DFT results

r2SCAN and HSE06 run on Ba5Ru2O10 (C2221) finished: maximum thickness-shear electromechanical coupling coefficient k² = 0.1 %, largest thin-film piezoelectric coefficient e31,f = 0.11 C/m2, maximum piezoelectric energy-harvesting figure of merit (FOM) = 0.07 GPa
r2SCAN + SOC run on O11Sn4Sr4 (Pm, monoclinic), p-type transport (remark: The undoped crystal's own electrons and holes change the coefficient by 10 μV/K or more up to 10¹⁹ per cm³ at 600 K and up to 10²⁰ at 900 K, and the second set's often at heavier doping and lower temperature too. Those values, of which some even have their sign reversed, hang on the gap, and on giving electrons and holes the same relaxation time. r2SCAN usually makes a gap too narrow. HSE06 gives these bands a gap of 0.64 eV) finished: (S²σ/τ)_max at T = 300 K = 5.8 ×10¹⁰ W/(m K² s), (S²σ/τ)_max at T = 600 K = 12 ×10¹⁰ W/(m K² s), (S²σ/τ)_max at T = 900 K = 17 ×10¹⁰ W/(m K² s)
r2SCAN + SOC run on S2SnSr (Cm, monoclinic), p-type transport (remark: The undoped crystal's own electrons and holes change the coefficient by 10 μV/K or more up to 10¹⁸ per cm³ at 900 K, and the second set's often at heavier doping and lower temperature too. Those values hang on the gap, and on giving electrons and holes the same relaxation time. r2SCAN usually makes a gap too narrow. HSE06 gives these bands a gap of 0.82 eV) finished: absolute Seebeck coefficient S(T = 300 K) at doping level N = 1e+18 cm⁻³ = 356 μV/K, absolute Seebeck coefficient S(T = 300 K) at doping level N = 1e+19 cm⁻³ = 165 μV/K, absolute Seebeck coefficient S(T = 300 K) at doping level N = 1e+20 cm⁻³ = 53 μV/K
r²SCAN run on Mg2ScCr3Se8 (R-3m) finished: rms displacement of Mg along c at 298 K = 0.104 angstrom, rms vibrational amplitude of magnesium in a direction perpendicular to c at 298 K = 0.103 angstrom, rms displacement of Sc along c at 298 K = 0.097 angstrom, rms vibrational amplitude of scandium in a direction perpendicular to c at 298 K = 0.109 angstrom, rms displacement of Cr along c at 298 K = 0.089 angstrom, rms vibrational amplitude of chromium in a direction perpendicular to c at 298 K = 0.086 angstrom
r²SCAN run on α-AlCaF5, Ca 2p XPS peak, reference: calcium, in space group 225 finished: core-level binding energy referenced to the VBM = 343.83 eV, core-level binding energy shift = -2.37 eV, initial-state shift = -6.57 eV, relaxation contribution to the binding energy shift = 4.20 eV
r²SCAN run on Ba5PN5 (C2/m) finished: root mean square displacement (RMSD) of N along the crystallographic a axis at 298 K = 0.100 angstrom, rms vibrational amplitude of N in the b direction at 298 K = 0.112 angstrom, rms displacement of N along c at 298 K = 0.118 angstrom
r2SCAN and r2SCAN+rVV10 run on Al2InSb3 (Cc, monoclinic) finished: maximum polar LO phonon wavenumber = 325 cm⁻¹
r²SCAN run on As2BaO6 (P6_3/mcm, hexagonal), calculated at 300 K finished: κph ∥ a = 16 W/m·K, LTC along the b-axis = 16 W/m·K, lattice part of the thermal conductivity along c = 6.5 W/m·K
PBEsol + SOC run on cubic Laves phase Pt2Sr finished: plasma energy ħω_p = 4.0 eV, RMS Fermi speed = 0.40 ×10⁶ m/s, electronic density of states N(EF) for both spin directions = 0.77 per eV per atom, electron–phonon coupling constant λ = 0.45, electron-phonon coupling parameter for transport = 0.43, phonon energy at which the cumulative transport electron-phonon coupling reaches half its total = 11 meV
r²SCAN run on HoK3O8P2 (P2_1/m, monoclinic), calculated at 300 K finished: median mean free path (MFP) of heat-conducting phonons = 12 nm, median group velocity of heat-carrying phonons = 2.6 km s⁻¹, median τ of heat-carrying phonons = 4.0 ps
HSE06 + SOC run on S2Zr (R-3m, rhombohedral) finished: undoped Seebeck coefficient at 900 K = -147 μV/K
HSE06 + SOC run on Al3Ge2O14SbSr3 (P321, trigonal), p-type transport (remark: The holes are so heavy that they may hop rather than move in bands, which the calculation assumes) finished: (S²σ/τ)_max at T = 300 K = 12 ×10¹⁰ W/(m K² s), (S²σ/τ)_max at T = 600 K = 15 ×10¹⁰ W/(m K² s), (S²σ/τ)_max at T = 900 K = 16 ×10¹⁰ W/(m K² s)
r²SCAN run on Al3C4Y5 (P4/mbm, tetragonal) finished: shortest Al–C distance = 2.06 angstrom, shortest Y–C distance = 2.44 angstrom, shortest Y–Al distance = 3.10 angstrom
r²SCAN run on NASICON-type CaO24P6Zr4 finished: maximum polar LO phonon wavenumber = 1252 cm⁻¹
r2SCAN+rVV10 run on SrIn2P2 (P63/mmc) finished: gravimetric heat capacity at constant volume (298 K) = 0.307 J/g·K
r²SCAN run on B2GdLi3O6 (P2_1/c, monoclinic), calculated at 600 K finished: median mean free path (MFP) of heat-conducting phonons = 14 nm, median group velocity of heat-carrying phonons = 3.0 km s⁻¹, median τ of heat-carrying phonons = 4.6 ps
r2SCAN+rVV10 run on Sr4GeTe5 (I4) finished: phonon cutoff frequency = 177 cm⁻¹, highest zone-center longitudinal optical phonon frequency = 177 cm⁻¹, phonon band centre = 96 cm⁻¹, first-moment Debye temperature = 184 K, largest frequency gap in the phonon band structure = 0 cm⁻¹, energy of zero-point lattice vibrations = 17.8 meV atom⁻¹
r2SCAN+rVV10 run on CrSe4Te2W2 (Pc, monoclinic), calculated at 300 K (remark: metallic, and in good metals electrons carry most of the heat; the lattice part leaves out scattering by electrons, so may be too high) finished: κ_lat = 22 W/m·K, kL (no isotope scattering) = 23 W/m·K, κ_lat (grain size 100 nm) = 10 W/m·K, lattice thermal diffusivity = 12 mm²/s, ρc_v = 1.75 MJ/(m³ K), anharmonic phonon linewidth as a percentage of phonon frequency (weighted by heat capacity) = 0.59
r2SCAN + SOC run on As5La3Ti (P6_3/mcm, hexagonal), p-type transport (remark: The undoped crystal's own electrons and holes change the coefficient by 10 μV/K or more up to 10²¹ per cm³ at 300 K, up to 10²¹ at 600 K and up to 10²¹ at 900 K, and the second set's often at heavier doping and lower temperature too. Those values hang on the overlap, and on giving electrons and holes the same relaxation time. r2SCAN can close a real gap. HSE06 gives these bands no gap) finished: absolute Seebeck coefficient S(T = 900 K) at doping level N = 1e+18 cm⁻³ = 27 μV/K, absolute Seebeck coefficient S(T = 900 K) at doping level N = 1e+19 cm⁻³ = 27 μV/K, absolute Seebeck coefficient S(T = 900 K) at doping level N = 1e+20 cm⁻³ = 26 μV/K, absolute Seebeck coefficient S(T = 900 K) at doping level N = 1e+21 cm⁻³ = 21 μV/K
r2SCAN+U run on La2NiTiO6 (P21/c), at 600 K finished: phonon frequency below which 50% of the heat is carried for a grain size of 100 nm = 61 cm⁻¹, phonon frequency below which 90% of the heat is carried for a grain size of 100 nm = 232 cm⁻¹
r²SCAN run on La3N6Ta2 (I4/mmm, tetragonal) finished: resistivity ρa at T = 300 K = 34 uOhm cm, electrical resistivity along the c axis at 300 K = 3800 uOhm cm
r²SCAN run on Cs4F12Ga2KLi (R-3m, rhombohedral), calculated at 300 K finished: κL along a in a single 100 nm grain = 0.74 W/m·K, single-grain lattice thermal conductivity κl (b axis, 100 nm grain) = 0.74 W/m·K, lattice contribution to the thermal conductivity along c within one grain of size 100 nm = 0.69 W/m·K
HSE06 run on LiORb (Pnma, orthorhombic) finished: clamped-ion dielectric permittivity ε(∞) = 2.83, refractive index = 1.68, optical anisotropy Δn = 0.098, reflectance in the transparent region below the gap = 0.065, electronic polarizability volume = 4.57 Å³ per formula unit
HSE06 run on Ba5Si8O21 (C2/c) finished: clamped-ion dielectric permittivity ε(∞) = 2.59, refractive index = 1.61, optical anisotropy Δn = 0.023, reflectance in the transparent region below the gap = 0.054, electronic polarizability volume = 44.0 Å³ per formula unit